{"compound": "a-SiO2 slab with 4.1 surface OH per nm²", "system": "dicarbonyl(cyclopentadienyl)(ethyl)ruthenium adsorbed on a full inhibitor layer of (dimethylamino)trimethylsilane (bound by SiMe3(NMe2) + H* → SiC3H9* + C2H7N; 2.8 per nm²), less one molecule per cell,, 10 Pa gas pressure, 1.45 nm² cell", "method": "transition-state theory on optB88-vdW//r2SCAN+rVV10", "remark": "not checked against measurements; one patch of a glass that a learned potential made; the slab has a lower form; with estimated vibrations", "log10 of the equilibrium fractional coverage by the intact molecule at 250 °C, ignoring reactions": -5.7}